Computed values

| crystal | symmetry | system | theory | remark | result |
|---|---|---|---|---|---|
| diamond (C) | - | substitutional Os impurity, charge +1, spin 1/2, about D2d symmetry, nucleus: C with 4 C at 1.51 to 1.56 Å, 2.59 Å from the atom with the most spin, mean of 8 alike | DD-PBE0 on HSE06 geometries | - | isotropic ¹³C hyperfine coupling a 8.55 MHz; axial ¹³C hyperfine coupling b (A∥ = a + 2b) 1.56 MHz; net spin on the atom (in its Voronoi cell) 0.008 electrons |
| bare wurtzite ZnO(10-10) | - | ordered monolayer of the phosphonic acid C6H6F9O3P (R-PO(OH)2 → RPO3H* + H*, R = 1H,1H,2H,2H-perfluorohexyl, H* on a surface anion), 1.99 molecules per nm², 1 per cell | rev-vdW-DF2 | not checked against measurements | reaction energy per molecule (from the uncoated surface and the gas, negative if favourable) -3.67 eV; reaction energy per area (from the uncoated surface and the gas, negative if favourable) -7.3 eV/nm² |
| indium zinc oxide (amorphous, 2 In per 1 Zn) | - | O atom (bonded to 4 In; 2.95 Å from the defect) at an O vacancy (charge 0; the missing O was bonded to 3 In and 1 Zn; nearest metals In at 1.2 Å, In at 2.2 Å, In at 2.4 Å, Zn at 2.6 Å and In at 3.6 Å) | HSE06 on r2SCAN geometries | such values missed their lab check; a learned potential made the glass; it may ionize in a larger cell | quadrupole coupling C_Q of ¹⁷O 1.35 MHz |
| α-quartz SiO2(0001) with 9.7 OH per nm², all in geminal Si(OH)2 pairs | - | etch step (*O)2SiF2 + HF(g) → (*O)SiF3 + *OH (HF breaking the Si-O back bond, with a neighbouring group of the surface as the proton's relay), 1.44 nm² cell | rev-vdW-DF2//r2SCAN+rVV10 | r2SCAN+rVV10 missed its lab check on barriers; a higher saddle may lie on the way; the saddle covers only a later part of the step | activation barrier (from the adsorbed state) 1.18 eV |
| indium zinc oxide (amorphous, 1 In per 1 Zn) | - | Zn atom (bonded to 4 O; 3.28 Å from the defect) at an O vacancy (charge +2; the missing O was bonded to 1 In and 3 Zn; nearest metals In at 1.9 Å, Zn at 2.2 Å, Zn at 2.6 Å, Zn at 3.0 Å and Zn at 3.3 Å) | r2SCAN meta-GGA | not checked against measurements; a learned potential made the glass; includes a lasting rearrangement of the glass; without the cell's charged background, about 0.2 eV higher per unit of positive charge; with the core hole its sign may differ | initial-state Zn 1s binding-energy shift (relative to its element's mean in the defect-free film) 0.07 eV; initial-state Zn 1s binding-energy shift (relative to the same atom without the defect) 0.07 eV |
| Si-terminated tetragonal WSi2(112) with subsurface interstitial P | - | 1.2 P atoms/nm², most stable site 2.15 to 4.3 Å deep | r2SCAN+rVV10 on rescaled rev-vdW-DF2 geometries | the same calculation in rev-vdW-DF2 missed its lab check on pure metals; metastable, as a structure with a displaced host atom lies over 1 eV lower | absorption energy (P taken from gaseous PH3 minus 3/2 H2, negative if exothermic) 6.05 eV; energy relative to P on the surface 7.08 eV |
| N2 on NH-precovered Ru(10-15) (8.9 NH/nm²) | - | 1.35 nm² cell | rev-vdW-DF2 | - | shortest bond from adsorbate N to surface Ru 1.97 Å; N-N bond length within the adsorbate 1.13 Å |
| In-Ga-Zn oxide (amorphous, 1:4:1 metal atomic ratio) | - | O atom (bonded to 2 Ga and 1 Zn; 2.26 Å from the defect) at interstitial H (charge +1; as a hydroxyl; nearest metals Ga at 2.4 Å, Ga at 2.6 Å, In at 2.6 Å, Zn at 2.8 Å and In at 3.3 Å) | LAK on r2SCAN geometries | such values missed their lab check; a learned potential made the glass; includes a lasting rearrangement of the glass | quadrupole coupling C_Q of ¹⁷O 3.38 MHz |
| gallium zinc oxide (amorphous, 1 Ga per 1 Zn) | - | O atom (bonded to 2 Ga and 1 Zn; 3.55 Å from the defect) at an O vacancy holding one H (charge -1; as H on metal; the missing O was bonded to 2 Ga and 1 Zn; nearest metals Ga at 1.9 Å, Zn at 2.1 Å, Ga at 2.6 Å, Zn at 3.0 Å and Zn at 3.1 Å) | HSE06 on r2SCAN geometries | such values missed their lab check; a learned potential made the glass; metals trap two of the electrons | quadrupole coupling C_Q of ¹⁷O 5.30 MHz |
| hydroxylated m-HfO2(-111) termination (per nm²: 2.3 terminal OH, 2.3 μ-OH, 2.3 H2O) | - | F atom (bonded to Hf of the surface) of reacted F2 (split into 2 × F (on Hf)), coverage 0.76 per nm² | PBEsol ΔSCF on r2SCAN+rVV10 geometries | not checked against measurements; other products may be lower | core-level F 1s binding-energy shift (relative to F bonded to F in gaseous F2) -8.38 eV |
| bulk ZnO (P63mc) in which arsenic occupies 6.25% of the zinc positions (impurity density 2.6×10²¹ cm⁻³) | - | periodic array of neutral dopants, at the undoped r2SCAN lattice, site symmetry m, no spin-orbit coupling | r2SCAN meta-GGA | the same calculation in HSE06 missed its lab check | optical effective mass along c (undoped host with as many electrons in rigid bands) 0.570 m_e; optical effective mass perpendicular to c (undoped host with as many electrons in rigid bands) 0.592 m_e |
| gas-phase dissociative ionization e⁻ + NbCl5(SMe2) → NbCl4(SMe2)⁺ + Cl + 2 e⁻ | - | - | ωB97M-V//ωB97X-D3(BJ) | not checked against measurements | thermochemical threshold energy at 0 K 10.13 eV |
| the reactant complex of the gas-phase ligand exchange SiH2F2 + BH3 → SiH3F + BH2F | - | singlet | ωB97X-D3(BJ) | - | H-B Mayer bond order (additional bond between the two reactants) 0.62; total Hirshfeld charge on the first reactant's atoms 0.06 e |
| bare Al(111) facet | - | reaction OMe* + H* → MeOH (ligand's removal by adsorbed hydrogen; following MeOH → OMe* + H*), 1.10 nm² cell | r2SCAN+rVV10 | - | zero-point correction to the activation barrier -0.04 eV; zero-point correction to the reaction energy (to the separated products) 0.12 eV |
| Sc-substituted polar orthorhombic Hf0.5Zr0.5O2 with Sc on 12.5% of cation sites and 3.12% of the O sites vacant to compensate it | - | clamped to the polar phase's (001) plane at +2% biaxial strain, in its own lowest orientation, one quasi-random Hf14Zr14Sc4O62 cell | r2SCAN+rVV10 | - | volume per cation site 34.14 Å³; mean in-plane stress (positive if tensile) 5.5 GPa |
| amorphous Ga-Zn oxide (Ga:Zn = 5:1) | - | O atom (neighbours Ga at 1.82 Å (which has 4 O), Ga at 1.95 Å (5 O), Ga at 1.96 Å (4 O); 3.38 Å from the defect) at an O vacancy holding one H (charge -1; as H on metal; the missing O was bonded to 2 Ga and 1 Zn; nearest metals Ga at 1.6 Å, Ga at 1.6 Å, Zn at 2.3 Å, Ga at 2.9 Å and Ga at 3.1 Å) | r2SCAN meta-GGA | such values missed their lab check; a learned potential made the glass; metals trap two of the electrons | quadrupole coupling C_Q of ¹⁷O 5.62 MHz; field-gradient asymmetry η 0.31 |
| GaAs(110) with OH on every surface Ga and H on every surface As, one per atom | - | reaction O-H* + AlMe3 → O-AlMe2* + CH4 (first ligand exchange), 1.35 nm² cell | transition-state theory on HSE06-D3(BJ)//r2SCAN+rVV10 | r2SCAN+rVV10 missed its lab check on barriers | log10 of the rate of crossing the barrier in s⁻¹ (from the gas at 1 Torr, per free site, 400 °C) 4.6; log10 of the rate constant of crossing the barrier in s⁻¹ (from the adsorbed state, 100 °C) 3.3; log10 of the rate constant of crossing the barrier in s⁻¹ (from the adsorbed state, 200 °C) 5.4; log10 of the rate constant of crossing the barrier in s⁻¹ (from the adsorbed state, 300 °C) 6.8; log10 of the rate constant of crossing the barrier in s⁻¹ (from the adsorbed state, 400 °C) 7.7 |
| a-Zr2Al2O7 | - | reaction Zr-O + HBr → Zr-Br + H-O of one molecule with one Zr-O bond, mean over 3 typical bonds | rev-vdW-DF2 on r2SCAN+rVV10 geometries | the same calculation in r2SCAN+rVV10 missed its lab check on reaction energies; a learned potential made the glass; the search is unsure in glasses with a metal; at some sites the attacked bond doesn't fully break | reaction energy (from the free gas and the empty glass, negative if favourable) 3.02 eV |
| indium zinc oxide (amorphous, 5 In per 1 Zn) | - | O atom (neighbours In at 2.10 Å (which has 5 O), In at 2.11 Å (6 O), In at 2.19 Å (6 O); 2.38 Å from the defect) at interstitial H (charge -1; as H on metal; nearest metals In at 1.8 Å, In at 2.1 Å, In at 2.8 Å, In at 3.1 Å and In at 3.2 Å) | r2SCAN meta-GGA | such values missed their lab check; a learned potential made the glass; usually not the lowest form at this charge | quadrupole coupling C_Q of ¹⁷O 3.92 MHz; field-gradient asymmetry η 0.66 |
| free-standing α-Al2O3 in the corundum structure (R-3c, (01-12) slab, thickness = 8 cation layers) | - | indexed on a 4.8 × 4.8 × 13.0 Å cell, with 1 × (O replaced by 2 Cl) on each face per 24 Å² cell | r2SCAN+rVV10 | not checked against measurements | mean bond length of Cl bound to 1 cation (at the surface) 2.19 Å; mean Bader charge of Cl bound to 1 cation (at the surface) -0.81 e; mean bond length of Cl bound to 2 cations (at the surface) 2.29 Å; mean Bader charge of Cl bound to 2 cations (at the surface) -0.81 e; mean bond length of O bound to 3 cations (at the surface) 1.83 Å; mean Bader charge of O bound to 3 cations (at the surface) -1.66 e |
| ZrSiO4 | I41/amd | Be on Si's site | DD-RSH-CAM | - | emission width at 300 K (electron capture at charge -1) 0.84 eV |
| the reaction Ir(acac)2* + O* → Ir(CH3C(O)CHC(CH2)O)(acac)* + OH* on Ir(100) | - | acac: acetylacetonate | optB88-vdW//rev-vdW-DF2 | this method puts whole depositions too far uphill | reaction energy (each species adsorbed separately) -0.57 eV |
| initially bare Cu(111), then modified (added H: 27.3 per nm²) | - | recoil ejection of H from the surface, kick along the outward normal to the H atom, which has 3 H-Cu bonds to the surface and is outermost, 0.66 nm² cell at 0 K | r2SCAN+rVV10 on r2SCAN geometries | the same calculation in r2SCAN missed its lab check on differences between elements' cohesive energies | frozen-atom removal energy (to take neutral H far away with every atom frozen) 2.55 eV |
| reaction Ni(iPr-amd)2* → Ni(iPr-amd)* + iPr-amd* on Al/Ni-terminated NiAl(110) precovered with 8.5 H per nm² | - | 1.64 nm² cell, iPr-amd: N,N'-diisopropylacetamidinate | RPBE//rev-vdW-DF2 | the barrier may be far too high, as the path may not begin at the reactant's lowest pose; the surface itself rearranges; the clean surface was searched harder than the layer; DFT didn't follow the whole path; it binds differently on the clean surface | energy of the transition state less that on the clean surface, both relative to the gas 0.75 eV |
| surface step Al(Me-amd)(C2H5)2* → Al(C2H5)2* + Me-amd* on the Al/Ru-terminated RuAl(110) surface | - | Me-amd: N,N'-dimethylacetamidinate | optB88-vdW//rev-vdW-DF2 | the same calculation in rev-vdW-DF2 missed its lab check | activation barrier from the adsorbed reactant 0.26 eV; energy of the transition state relative to the gas-phase reactant -2.05 eV |
| interstitial O at the interfaces of SiO2 with both polar surfaces of 4H-SiC | - | 4.6 Å into the 4H-SiC from interface 1, the Si face, (0001), of 4H-SiC against SiO2, bonded to 1 C + 1 Si at charge 0, bonded to 3 Si at charge -2 | r2SCAN meta-GGA | one site in one model; the same calculation in HSE06 missed its lab check | transition level above valence band of 4H-SiC (0/-2) 2.46 eV |
| indium gallium oxide (amorphous, 1 In per 2 Ga) | - | O atom (bonded to 2 In and 2 Ga; 3.28 Å from the defect) at interstitial H (charge +1; as a hydroxyl; nearest metals Ga at 2.5 Å, In at 2.6 Å, Ga at 2.7 Å, Ga at 2.8 Å and In at 3.2 Å) | r2SCAN meta-GGA | such values missed their lab check; a learned potential made the glass | quadrupole coupling C_Q of ¹⁷O 3.18 MHz; field-gradient asymmetry η 0.79 |
| amorphous ZrO2 between TiN(001) electrodes with 5.2 more O per nm² | - | added N atom (bonded to 1 Ti at 1.78 Å and 2 Zr at 2.09 to 2.15 Å; 2.0 Å into the amorphous ZrO2 from the electrode's outer plane) at N on O's site (2.0 Å into the amorphous ZrO2 from the electrode's outer plane) in a stack | r2SCAN ΔSCF | atoms' shifts narrowly missed their lab check; one small model of the interface | core-level N 1s binding energy (from the Fermi level, calibrated to one measured line) 395.35 eV; core-level N 1s binding-energy shift (relative to the mean line inside the electrode without the defect) -1.92 eV |
| phosphosilicate glass with one P to eight Si (modelled as Si32P4O74) | - | reaction P-O + CH3OH → P-OCH3 + H-O of one molecule with one P-O bond, at one 1.56 Å bond picked as typical, with the attacked P bonded to 4 O, and the leaving O to 1 P and 1 Si at an angle of 144° to the bond, at the transition state | r2SCAN+rVV10 | the glass is a bond-switching model; the highest of 2 saddles; the H passes by way of another atom; a higher saddle may lie on the way | Bader charge of the attacked P 3.74 e; Bader charge of the leaving O -1.59 e; Bader charge of the molecule's O -1.27 e; Bader charge of the transferred H 0.65 e |
| c-Ge (Fd-3m) at a substitutional Se doping level of 6.8×10²⁰ cm⁻³ (atomic fraction 1.56%) | - | periodic array of neutral dopants, at the undoped r2SCAN lattice, no spin-orbit coupling, conduction band edge taken at L | r2SCAN meta-GGA | not checked against measurements; its carriers are neither clearly free nor bound | energy of the conduction valley at Γ relative to the band edge (undoped host) -0.062 eV; change on doping in the energy of the conduction valley at Γ relative to the band edge -0.022 eV; energy of the conduction valley at 0.81 of the way from Γ to X relative to the band edge (undoped host) 0.346 eV |
| NaCl | Fm-3m, no. 225 | in shear on (110) along [1-10], other stresses relaxed | DFT (PBEsol) | the same calculation in r2SCAN missed its lab check; in r2SCAN an instability sets in before the peak | ideal shear strength (first peak of the true stress) 2.68 GPa |
| β-Si3N4 | - | Hf-for-Si substitution, charge -2 | r2SCAN meta-GGA | - | on-site force constant of Hf (softest direction) 20.5 eV/Å²; on-site force constant of Hf (intermediate direction) 38.9 eV/Å²; on-site force constant of Hf (stiffest direction) 39.5 eV/Å² |